Computed values

compound, case, functional, remark, C_Q(¹⁷O) [MHz]
amorphous InGaZnO4, "O atom (bonded to 2 In and 1 Ga; 3.30 Å from the defect) at an O vacancy holding one H (charge -1; as H on metal; the missing O was bonded to 2 Ga and 1 Zn; nearest metals In at 2.0 Å, In at 2.1 Å, In at 2.4 Å, Ga at 2.8 Å and Ga at 3.5 Å)", HSE06 on r²SCAN geometries, "such values missed their lab check; a learned potential made the glass; it may ionize in a larger cell; metals trap two of the electrons, and in HSE06 such forms are almost never as stable as charge +1", 5.55